First-principles data

* tetragonal BaLaGaO4 (#107), (100) surface plane, 9.9 Å thick film: optB88-vdW (remark: doubtful: it includes the strain energy of another functional's geometry) γ_surf 1.22 J/m²
* orthorhombic SnO (#31), sheet, 2L: rev-vdW-DF2 electron affinity 3.27 eV; vs observed: SnO (P4/nmm): electron affinity 3.8 eV (printed film about 4 nm thick, UPS)
* monoclinic ordered Ta0.5Nb0.5Al3 (#12): PBEsol N(E) within ~0.4 eV of EF 0.175 states/eV per atom
* cubic LuIn3 (#221): PET-MAD-S 1.6 (machine-learned potential) E_f -0.42 eV/atom
* tetragonal Hf2TaNbC4 (#123): PBE lowest zone-center optical phonon frequency (negative if imaginary) 114.1 cm-1
* akimotoite (MgSiO3), (10-11) surface plane, 11.7 Å thick film: PBE+D3(BJ) calculated band gap Eg 3.42 eV; vs observed: bulk MgSiO3 (enstatite, Pbca): band gap 8.8 eV (300 K, normal-incidence specular reflectance)
* rhombohedral HgZnSSe (#160), neutral missing Se atom (v(Se)), 28-atom supercell, referenced to the pure elements: LDA (remark: doubtful: it includes the strain energy of another functional's geometry) defect formation energy 2.59 eV
* monoclinic TaNbO5 (#6), substitutional Mo on the Nb site (Mo(Nb)), 1 out of 4: PBE (remark: doubtful: the moment doesn't fit the electron count, so bands are partly filled on this k-mesh) total spin magnetic moment of the cell 0.778 μ_B, max. atomic spin moment ms 0.602 μ_B
* trigonal Tl4V2O7 (#164), (10-10) surface plane, 5.3 Å thick film: PBE mean NN distance 1.973 Å, slab thickness between the outermost nuclei 3.529 Å, minimum interatomic distance 1.643 Å
* 4H-SnS2, sheet, layer number N = 1: PET-OMat-S+D3(BJ) (machine-learned potential) cleavage energy Ecl 0.31 J/m²
* orthorhombic CoNi2Cu (#25), (110) surface plane, 8.0 Å thick film: PBEsol magnetic moment per atom 0.72 Bohr magnetons per atom
* FeB-type HfSi, neutral missing Si atom (v(Si)), in the hafnium-rich limit, using a cell of 32 atoms: PBEsol defect formation energy 1.04 eV
* rhombohedral Bi2Te3 (#166), sheet, 3L: HSE06 ionization energy 5.14 eV; vs observed: Bi2Te3 (R-3m): ionisation energy 5.3 eV (photoemission threshold)
* orthorhombic TiVO4 (#65): PBEsol N(E) within ~0.2 eV of EF 0.464 states/eV per atom, spin polarisation in the vicinity of the Fermi level 97.33 %, max. atomic spin moment ms 0.917 μ_B
* trigonal ordered In0.75Al0.25N (#156): r2SCAN0 calculated max. energy gap near EF 2.175 eV, calculated energy separation between the highest filled and lowest empty states 2.175 eV
* orthorhombic WVO4 (#65): PBE bulk modulus 218 GPa
* Bi2Sb2TeSe5, sheet: PBE mixing enthalpy ΔH_mix with respect to BiSbTe3 and BiSbSe3 in the same 2D structure 20.72 meV/atom
* orthorhombic TiTaWMo (#35), (010) surface plane, 9.1 Å thick film: PBE WF 4.32 eV
* hexagonal Sc8Te (#189): r2SCAN N(E) within ~0.4 eV of EF 1.033 states/eV per atom
* orthorhombic ordered Cd0.2Hg0.8S (#44), (100) surface plane, 6.2 Å thick film: PBEsol γ_surf 0.31 J/m²
* BiSb5Te6 (P3m1), S substituting for Te (site 1 of 6), 1 in 18: PBE+D3(BJ) (remark: doubtful) substitutional energy -0.11 eV
* monoclinic SnGeSi4O12 (#5): PBE average volume per atom 13.9 Å³ per atom
* monoclinic ordered Ge0.5Si0.5P (#8), (010) surface plane, 6.9 Å thick film: PBEsol ionization energy 5.00 eV
* Li2TaNbO6 (R3), neutral Li vacancy (site 2 of 2), 40-atom cell, from the pure elements: SevenNet-l3i5 (machine-learned potential) defect formation energy 4.65 eV